Computed values

Formula & Space group & System & Method & Remark & Result \\
\hline
melt-quenched amorphous InGaZnO$_4$ (quench rate 3 K/ps) & - & O atom (bonded to 2 In and 2 Zn; 2.88 Å from the defect) at interstitial H (charge -1; as H on metal; nearest metals Zn at 1.6 Å, Ga at 2.0 Å, Zn at 2.2 Å, Zn at 2.8 Å and Ga at 2.9 Å) & DFT-r2SCAN & such values missed their lab check; a learned potential made the glass; usually not the lowest form at this charge & C_Q(¹⁷O) 3.77 MHz; asymmetry η$_Q$ of the quadrupole coupling tensor 0.85 \\
silicon (100)-(2×1) surface with one OH group and one hydrogen atom per dimer and the groups lined up on one side of the row & - & band of the umbrella of CH3 bonded to C (mixed with the wag of CH2 bonded to C and N; 3 modes per cell) at the reacting site after the step O-H* + Hf(NEtMe)4 → O-Hf(NEtMe)3* + HNEtMe, 1.2 nm² surface cell & r2SCAN+rVV10 & the product may have lower forms & intensity-weighted average harmonic wavenumber 1382 cm^-1 \\
OH-terminated amorphous Al$_2$O$_3$ (7.2 OH nm⁻²) & - & reaction [C6H6N]* + MoOF4 → F* + [C6H6N]MoOF3 at a full inhibitor layer of aniline (bound by aniline + OH* → C6H6N* + H2O; 4.5 per nm²), in-plane cell area 1.11 nm², pressure of the gas 10 Pa & transition-state theory on HSE06-D3(BJ)//r2SCAN+rVV10 & not checked against measurements; from a constrained structure, not a true saddle; one patch of a glass that a learned potential made; the slab has a lower form; the top may be a constrained point on the way into the layer; with estimated vibrations & k$_B$ T² d ln k/dT for the reaction from the adsorbed state at 400 °C 0.87 eV; log10[k(400 °C)/s⁻¹] for the adsorbed precursor state reacting 5.7; log10 of the reactive uptake coefficient at 400 °C -8.8 \\
ion-pair production in the gas phase (e + GeF$_2$(OH)$_2$ → GeF(OH)$_2$⁺ + F⁻ + e) & - & - & CCSD(T)//ωB97X-D3(BJ) & not checked against measurements & minimum energy thermochemically required for the reaction at 0 K 10.55 eV \\
third intermediate in the aqueous cleavage of the Si-O bond of Si(OH)F2-OSi(OH)3 (a cluster model of SiO2) by acid hydrolysis with H3O⁺ & - & 3 further explicit waters, etchant at 1 mol/L, associative path; at this point: adduct & B3LYP-D4/C-PCM & - & interatomic distance r(Si-O) for the bond to the departing group 1.887 Å \\
surface reaction RuO(hfac)(ads) → RuO(ads) + hfac(ads) on Ru(0001) & - & hfac: hexafluoroacetylacetonate & rev-vdW-DF2 & - & d(Ru–O) at the transition state for the bond being cleaved 2.70 Å; ν‡ (magnitude of the imaginary frequency, fixed slab) 68 cm^-1; q$_{ads}$(TS), net Bader charge -1.75 e; change in forward activation energy on including zero-point energy -0.01 eV \\
gaseous Zn(Me-amd)⁻ & - & singlet, rearranged, anion of: (N,N'-dimethylacetamidinato)zinc & ωB97X-D3(BJ) & - & Zn partial atomic charge (Hirshfeld) -0.27 e \\
Co & Fm-3m & free-standing 0.46 nm diameter [110] nanowire, 4 atoms per repeat & RPBE on rescaled PBEsol geometries & - & Fermi-level DOS per atom 1.59 states/(eV atom) \\
α-cristobalite SiO$_2$(101) slab with single (Q3) silanols at a coverage of 4.9 nm⁻² & - & Mo atom (in ClH3MoO3; bonded to 3 O and Cl, and to 2 O of the surface) of the adsorbed product of the step O-MoCl2(OH)2* + H2O → O-MoCl(OH)3* + HCl (earlier: MoCl5 binds at O-H and loses Cl as HCl, then H2O replaces the grafted group's Cl with OH, releasing HCl (twice)), adsorption density 0.61 nm⁻² & r2SCAN on r2SCAN+rVV10 geometries & the product may have lower forms & Q$_{Bader}$ of Mo (ground state) 2.55 e; q$_{Bader}$(Mo) with the core hole (hole charge included) 2.31 e; ground-state local spin moment of Mo 0.85 μB; local spin moment m$_s$(Mo) with the core hole present 0.74 μB; increase in the adsorbate's Bader electron population with the core hole (an overestimate of the charge transfer) 0.37 \\
Cu & Fm-3m & free-standing 2.27 nm thick (111) film, 11 atomic layers & DFT-r2SCAN & not checked against measurements & energy per atom relative to the bulk crystal at 0 K 0.097 eV/atom; excess energy per unit nominal surface area at 0 K 1.54 J/m² \\
reaction Ir(acac)3* → Ir(acac)2* + acac* on Ir(111) precovered with 1.9 acac per nm² & - & 1.61 nm² cell, acac: acetylacetonate & rev-vdW-DF2 & the barrier may be too high, as the path starts above the reactants' lowest state; DFT didn't follow the whole path & d(Ir–O) at the transition state for the bond being cleaved 2.03 Å; ν‡ (magnitude of the imaginary frequency, fixed slab) 38 cm^-1; q$_{ads}$(TS), net Bader charge -0.28 e; change in forward activation energy on including zero-point energy -0.01 eV \\
[Al(CH$_3$CH(CH$_2$)CH$_3$)3Cl] adsorbed on the IrAl(110) slab with both Al and Ir in its terminating layer & - & - & rev-vdW-DF2 & this method missed its lab check; a bond is so stretched that an adsorbate may be little more than its pieces & formation energy taking Al(s), CH$_4$(g), HCl(g) and H$_2$(g) as the reference states 5.19 eV \\
the gas-phase dissociative electron attachment e⁻ + MgMe(OH) → MgMe + OH⁻ & - & - & CCSD(T)//ωB97X-D3(BJ) & not checked against measurements & minimum energy thermochemically required for the reaction at 0 K 3.06 eV \\
Br2 adsorbed on TiN(111), with a full layer of NH in the places of the next N & - & coverage 1.08 per nm², reacted: split into Br (on Ti) and Br (unbound), 1 Br-Br bond opened & r2SCAN+rVV10 & an idealized termination & nonlocal dispersion contribution to the adsorption energy -0.15 eV \\
zinc-blende GeSi & F-43m & Ca on Si's site, ordered model, neutral, Ca relaxed off the site & HSE06 (partly with r2SCAN force constants) + T-matrix and Boltzmann transport & the same calculation in r2SCAN missed its lab check; rough, as its electronic state depends on the k-points; the real, disordered material conducts heat much less well; rough, as it relaxed to another structure than r2SCAN's; that move may be an artifact of one k-point; rough, as its distortion may be an artifact of one k-point & n$_{defect}$ for a 10% reduction in κ$_L$ at room temperature 5.1e+17 cm⁻³; n$_{defect}$ for a 50% reduction in κ$_L$ at room temperature 1.1e+19 cm⁻³ \\
β-Si$_3$N$_4$(0001) surface with 6.0 NH$_2$ and 6.0 NH groups per nm² & - & etch step (*N)2(*NH)Si(NH2) + HF(g) → (*N)2(*NH)SiF + NH3(g) (HF replacing NH2), 1.50 nm² supercell & HSE06-D3(BJ)//r2SCAN+rVV10 & not checked against measurements & adsorption energy before reaction (negative if bound) -0.72 eV; net reaction energy including product desorption, relative to the separated reactants -0.89 eV; final-state energy before desorption, relative to the separated reactants -1.20 eV; desorption energy of the volatile product 0.31 eV \\
NH* on Co/Si-terminated CoSi(100) & - & supercell area of 1.17 nm² & rev-vdW-DF2 & - & work function at a coverage of 6.8 per nm² 3.07 eV; adsorbate Bader charge, averaged over the adlayer, at 6.8 adsorbates/nm² -1.29 e; work function at a coverage of 10.2 per nm² 2.42 eV; adsorbate Bader charge, averaged over the adlayer, at 10.2 adsorbates/nm² -1.27 e \\
gaseous TiCl4(NCMe) & - & name: (acetonitrile)tetrachlorotitanium & ωB97M-V//ωB97X-D3(BJ) & - & ΔE for cation relaxation from the neutral equilibrium structure -1.08 eV; change in anion energy upon optimization from the neutral structure to loosely bound fragments -1.00 eV \\
Pt(111) (clean surface) & - & reaction Hf(NMe2)4 → Hf(NMe2)3* + NMe2* (Hf(NMe2)4 = tetrakis(dimethylamido)hafnium) at a full inhibitor layer of aniline (bound by aniline → aniline*; 1.8 per nm²), surface cell area 1.67 nm² & optB88-vdW//r2SCAN+rVV10 & not checked against measurements; other bonds change too; the inhibitors move aside, over an unknown barrier & reaction energy from the separated reactants to the adsorbed products -0.83 eV \\
TiO$_2$ (rutile) & - & (111) thin film at an equibiaxial strain of +1%, C2/c phase, axes of the rutile prototype with a ≤ b & DFT (LDA) & not checked against measurements; its symmetry isn't settled; undoped rutile TiO2 comes out much too soft & formal-charge ionic polarization 0.0 μC/cm2 \\
Si$_2$N$_2$O (amorphous) & - & reaction Si-N + NH3 → Si-NH2 + H-N of one molecule with one Si-N bond, for one 1.87 Å bond chosen to give a low-energy product, with 1 O plus 3 N around the Si under attack and 3 Si around the leaving N, at 89° and 153° to the bond & r2SCAN+rVV10 & a learned potential made the glass & ZPE correction to the energy of the unreacted molecule next to the bond (relative to the free gas and bare glass) 0.16 eV; zero-point energy correction to the reaction energy (relative to the free gas and the empty glass) 0.13 eV \\
monoclinic HfO2(001) on amorphous SiO2 & - & O atom (bonded to 2 Hf at 2.04 to 2.05 Å and 1 La at 2.29 Å; bonded to the added La; 2.0 Å into the monoclinic HfO2 from the interface) at an O vacancy with 2 La in place of 2 Hf beside it (charge -1; spin moment 1 μB; 0.9 Å into the monoclinic HfO2 from the interface) in a stack & PBEsol ΔSCF on HSE06 geometries & atoms' shifts narrowly missed their lab check; one small model of the interface; includes a wider rearrangement of the stack & initial-state contribution to the O 1s core-level shift relative to the same atom without the defect -0.32 eV; final-state component of the O 1s CLS vs. the same atom in the defect-free cell -0.09 eV \\
the gas-phase reaction BCl2(NHtBu) → BCl2(NH2) + Me2C=CH2 & - & - & transition-state theory on CCSD(T)//PBE0-D3(BJ) & not checked against measurements & base-10 logarithm of the high-pressure limiting rate constant (in s⁻¹) at 200 °C -19.7; base-10 logarithm of the high-pressure limiting rate constant (in s⁻¹) at 300 °C -13.7; base-10 logarithm of the high-pressure limiting rate constant (in s⁻¹) at 400 °C -9.5 \\
zinc blende GaP & F-43m & O replacing P (OP), charge 0, spin 1/2, about C3v symmetry, nucleus: Ga with 4 P at 2.36 Å, 3.87 Å from the atom with the most spin, mean of 3 alike & PBEsol on HSE06 geometries & the isotropic part lacks core polarization & isotropic hf interaction constant a of ⁶⁹Ga 102 MHz; ⁶⁹Ga anisotropic hyperfine parameter b (A∥ = a + 2b) 4.29 MHz \\
GaAs & F-43m & As recoil, 4-fold coordinated by Ga, 144 atoms in the cell, 0 K, knock-on direction ≈3° from [100] and 52° from an outward bond vector, Ga atom 4.3 Å ahead and 1.9 Å off that line, one run with recoil energy 13.1 eV & RPBE on r2SCAN geometries & not checked against measurements & excess energy of the relaxed damaged cell over the undamaged cell 7.00 eV \\
gas-phase reaction Cu(nacnac) → Cu + nacnac & - & nacnac: N,N'-dimethyl-2,4-pentanediiminato & a collision-limit estimate on ωB97M(2)//PBE0-D3(BJ) & not checked against measurements & log10 of an upper bound on the high-pressure rate constant in s⁻¹ at 200 °C -23.8; log10 of an upper bound on the high-pressure rate constant in s⁻¹ at 300 °C -16.5; log10 of an upper bound on the high-pressure rate constant in s⁻¹ at 400 °C -11.4 \\
the gas-phase dissociation YOCl → YO + Cl & - & - & PBE0-D3(BJ)//ωB97X-D3(BJ) & not checked against measurements & bond dissociation energy at 0 K 4.65 eV \\
(001) surface of antipolar orthorhombic (Pbca) HfO2 & - & long axis a, with water at a chemical potential of -1.5 eV from a free molecule's energy at 0 K, lowest termination found & r2SCAN+rVV10 & not checked against measurements & water coverage 3.8 H2O per nm² \\
CoSi2 & Fm-3m & Au migration by the vacancy mechanism, on Si's site, paired with a vacancy of Si, rich limits set by the pure elements or spontaneous vacancies, ignoring other compounds & RPBE on r2SCAN geometries & the same calculation in r2SCAN missed its lab check; diffusion in real samples may be far faster & diffusion activation energy at the equilibrium vacancy concentration under Co-rich conditions 1.78 eV; diffusion activation energy at the equilibrium vacancy concentration under Si-rich conditions 2.40 eV \\
Mo(110) (clean surface) & - & bis(cyclopentadienyl)dihydridomolybdenum adsorbed on a full inhibitor layer of butanethiol (bound by BuSH → C4H9S* + ½ H2; 5.9 per nm²), less one molecule per cell,, surface cell area 1.54 nm² & transition-state theory on rev-vdW-DF2//r2SCAN+rVV10 & not checked against measurements; with estimated vibrations & log10 of the molecular desorption rate constant in s⁻¹ at 150 °C 12.6 \\
LiNbO3 & R3c & LiNbO3-type structure, in shear on (01-12) along [0-111], other stresses relaxed & DFT-r2SCAN & - & interatomic distance of the most elongated Nb-O neighbor pair at 15.8% applied shear strain 2.442 Å; interatomic distance of the most elongated Nb-O neighbor pair at 16.6% applied shear strain 2.481 Å; interatomic distance of the most elongated Nb-O neighbor pair at 17.5% applied shear strain 2.531 Å; interatomic distance of the most elongated Nb-O neighbor pair at 17.9% applied shear strain 2.566 Å; interatomic distance of the most elongated Nb-O neighbor pair at 18.4% applied shear strain 2.611 Å; interatomic distance of the most elongated Nb-O neighbor pair at 19.2% applied shear strain 2.722 Å \\
amorphous In-Ga mixed oxide with a molar In-to-Ga ratio of 1:1 & - & In atom (neighbours O at 2.03, 2.12, 2.13, 2.23 and 2.29 Å; nearest metal Ga at 3.09 Å; 2.73 Å from the defect) at interstitial H (charge +1; as a hydroxyl; nearest metals Ga at 2.4 Å, In at 2.7 Å, In at 2.8 Å, Ga at 3.1 Å and Ga at 3.3 Å) & r2SCAN ΔSCF & not checked against measurements; a learned potential made the glass; without the cell's charged background, about 0.2 eV higher per unit of positive charge & core-electron binding energy shift ΔCEBE of In 3d from the In mean in the defect-free film 0.26 eV \\